Computed values

ωB97M-V//ωB97X-D3(BJ) run on gaseous SnCl2Br2, name: dibromodichlorotin finished: Br 4p share of the extra electron's orbital in the relaxed anion = 42 %, Sn 5s share of the extra electron's orbital in the relaxed anion = 33 %, Cl 3p share of the extra electron's orbital in the relaxed anion = 12 %, Sn 5p share of the extra electron's orbital in the relaxed anion = 9 %, root-mean-square radius of the extra electron's orbital in the relaxed anion = 2.5 Å
optB88-vdW//rev-vdW-DF2 run on WF3* → WF2* + F* on the Si-terminated tetragonal WSi2(112) surface (remark: this method puts whole depositions too far uphill) finished: reaction energy (each species adsorbed separately) = -1.34 eV
RPBE//r2SCAN+rVV10 run on uncovered Rh(111) surface, reaction OMe* + H* → MeOH (ligand's removal by adsorbed hydrogen; following MeOH → OMe* + H*), 0.99 nm² cell (remark: not checked against measurements; its electronic state is in doubt; r2SCAN+rVV10's magnetism here may be an artefact) finished: reaction energy (to the separated products) = -0.13 eV, reaction energy (to the adsorbed products, before desorption) = -0.12 eV, desorption energy of the gaseous product = -0.01 eV
LAK on r2SCAN geometries run on amorphous oxide of Ga and Zn in the atomic ratio 5:1, Ga atom (neighbours O at 1.86, 1.92, 1.92 and 1.94 Å; nearest metal Ga at 2.83 Å; 2.12 Å from the defect) at an O vacancy (charge +1; the missing O was bonded to 3 Ga and 1 Zn; nearest metals Ga at 1.7 Å, Ga at 2.1 Å, Ga at 2.1 Å, Zn at 2.7 Å and Ga at 3.5 Å) (remark: a learned potential made the glass; this form is never the stable one in HSE06) finished: net s spin on the atom (in its PAW sphere) = 0.010 electrons, net p spin on the atom (in its PAW sphere) = 0.033 electrons, net d spin on the atom (in its PAW sphere) = 0.015 electrons
HSE run on rutile germanium oxide [P42/mnm], As substituting for Ge, in its lowest form at each charge (remark: not checked against measurements) finished: relaxation volume (charge +1, Fermi level at the valence band top) = -0.8 Å³, relaxation volume (charge +1, Fermi level at the conduction band bottom) = 7.7 Å³, slope of the formation energy with tensile biaxial strain in the (001) plane (charge +1, Fermi level at the valence band top) = 2 meV/%, slope of the formation energy with tensile strain under uniaxial stress along [100] (charge +1, Fermi level at the valence band top) = 0 meV/%
transition-state theory on rev-vdW-DF2//r2SCAN+rVV10 run on bare Cu(111) slab, reaction Et2S → C4H9S* + H* (by C-H scission; Et2S = diethyl sulfide), 0.88 nm² cell, gas at 10 Pa (remark: this method missed its lab check on sticking probabilities) finished: Arrhenius activation energy of the reaction from the adsorbed state (250 °C) = 1.27 eV, log10 of the rate constant of the reaction from the adsorbed state in s⁻¹ (250 °C) = 0.6, log10 of the reverse rate constant in s⁻¹ (250 °C) = 6.6, log10 of the reaction probability per collision (250 °C) = -7.7
r2SCAN+rVV10//rev-vdW-DF2 run on SiHF adsorbed on the silicon-terminated (021) face of the C49 polymorph of TiSi2 (a axis shortest, b axis longest) (remark: the same calculation in rev-vdW-DF2 missed its lab check) finished: formation energy (against HF(g), SiH4(g) and H2(g)) = -1.87 eV
r2SCAN+rVV10 run on one Ti atom on free-standing graphene with a four-atom hole (one C and its three neighbours) whose 6 rim atoms each carry one H, at the transition state for passing through finished: distance from the sheet's mid-plane = 0.01 Å, Bader charge of Ti = 1.26 e, Hirshfeld moment of Ti = 1.76 μB, net spin moment = 2 μB, shortest Ti-H distance = 2.06 Å, shortest Ti-C distance = 2.17 Å
r2SCAN molecular dynamics run on SiGe [F-43m], knocked-on germanium atom, bonded to 4 Si, 144-atom cell at 0 K, kicked along [0.75 0.4 1], 54° from pointing at a bonded neighbour, on a line that passes 1.3 Å from the Ge atom 3.7 Å ahead (remark: not checked against measurements; may depend on the cell's size, as an interstitial ended nearer an image of its vacancy) finished: threshold displacement energy (for any lasting damage) = 23.7 eV, threshold displacement energy (for a Frenkel pair, not necessarily of the struck atom) = 23.7 eV
PBE0-D3(BJ)/SMD//B3LYP-D4 run on HBr attack on a Ga(OH)2(H2O)-NH2 cluster representing GaN with Ga–N bond rupture in aqueous medium, 3 further explicit waters, etchant at 1 mol/L, its parts already together, a path on which the metal first binds the new group (remark: this method missed its lab check; the change with temperature is unreliable; the metal has fewer neighbors than in many solids, so may react far more easily than its film; the metal may hold too few waters; ωB97M-V's barriers on metals are below measured ones) finished: log10 of the Eyring rate per bond in s⁻¹ (80 °C, 1 mol/L of preassociated etchant) = 6.6
HSE06 on r2SCAN geometries run on additional tin atom in the amorphous SiO2 matrix, charge +2, Fermi level at mid-gap, mean over cells' lowest sites (remark: not checked against measurements; a learned potential made the glass) finished: solution energy (against a free Sn atom) = -0.61 eV
harmonic transition-state theory on r2SCAN+rVV10//rev-vdW-DF2 run on CH3CH* + O* → CH2CH* + OH* on W(110) (remark: the same calculation in rev-vdW-DF2 missed its lab check on barriers) finished: log10 of the forward rate constant in s⁻¹ (200 °C, per site at unit coverages) = -1.9, log10 of the forward rate constant in s⁻¹ (300 °C, per site at unit coverages) = 0.7, log10 of the forward rate constant in s⁻¹ (400 °C, per site at unit coverages) = 2.6, log10 of the backward rate constant in s⁻¹ (300 °C, per site at unit coverages) = 4.5
r2SCAN + dilute-defect thermodynamics run on NiSi [Pnma], 0.2 at.% excess Ni (remark: this method missed its lab check on diffusion in compounds) finished: effective activation energy at 300 °C of diffusion by the Si vacancy, formation plus migration (along c) = 2.04 eV, effective activation energy at 300 °C of diffusion by the Ni interstitial, formation plus migration (along c) = 2.51 eV, effective activation energy at 300 °C of diffusion by the Si interstitial, formation plus migration (along c) = 4.93 eV
HSE06 on r2SCAN geometries run on InGaZnO4 (amorphous, low density, 5.53 g/cm³), O atom (bonded to 1 In, 1 Ga and 1 Zn at 1.91 to 2.13 Å), defect-free, quenched sample 2 (remark: such values missed their lab check; a learned potential made the glass) finished: quadrupole coupling C_Q of ¹⁷O = 5.56 MHz
rev-vdW-DF2//r2SCAN+rVV10 run on otherwise H-saturated Ge(001)(2×1), reaction SiH3CH3(g) → SiH3* + CH3* (dissociative adsorption) at the two atoms of one dimer (bare Ge and bare Ge), 2.56 nm² cell (remark: not checked against measurements) finished: adsorption energy before reaction (negative if bound) = -0.44 eV, reaction energy (from the separated reactants to the product) = -1.21 eV
r2SCAN ΔSCF on r2SCAN+rVV10 geometries run on α-cristobalite SiO2(101) with 4.9 Q³ silanols/nm², C atom (in C6H20HfN3O3Sn; bonded to 3 H and N; C-N 1.45 Å; one of 4 alike) of the adsorbed product of the step Sn-O-H* + Hf(NMe2)4 → Sn-O-Hf(NMe2)3* + HNMe2 (earlier: SnCl4 binds at O-H and loses Cl as HCl, then H2O replaces the grafted group's Cl with OH, releasing HCl (three times)), coverage 0.61 per nm² (remark: not checked against measurements; the product may have lower forms) finished: core-level C 1s binding-energy shift (relative to C bonded to 3 H and N in gaseous Hf(NMe2)4) = 0.10 eV, initial-state part of the C 1s shift (relative to C bonded to 3 H and N in gaseous Hf(NMe2)4) = 0.64 eV, final-state (screening) part of the C 1s shift (relative to C bonded to 3 H and N in gaseous Hf(NMe2)4) = -0.54 eV